With r²SCAN on r²SCAN+rVV10 geometries, we obtain for a free-standing β-Ga2O3 (100) slab (C2/m phase) with 6 cation layers (indexed on a 12.2 × 3.0 × 5.8 Å cell, 2×1 cell, bare, doped with 1 Sn for Ga and 1 N for O per 35 Å² cell, dopants in the second cation layer) (remark: the same calculation in r2SCAN+rVV10 missed its lab check) a segregation energy from the film's middle (negative if favorable) of -0.092 eV per Sn.